DFT results

compound; system; functional; remark; non-dissociative adsorption energy (negative if bound) [eV]
amorphous SiO2 surface with an OH density of 4.1 nm⁻²; "bis(ethylcyclopentadienyl)ruthenium adsorbed on a full inhibitor layer of 1,2,4-triazole (bound by triazole + OH* → C2H2N3* + H2O; 3.4 per nm²), less one molecule per cell,, surface cell area 1.45 nm²"; rev-vdW-DF2//r2SCAN+rVV10; "not checked against measurements; one patch of a glass that a learned potential made; the slab has a lower form"; -0.85